Computed values

formula	symmetry	method	remark	result
TaCo4Cu	F-43m	LDA	doubtful: it includes the strain energy of another functional's geometry	ΔEf -0.10 eV per atom
rhombohedral SnHg2Zn2Se5	R3m	r²SCAN+rVV10	-	cell volume per atom 27.4 A^3/atom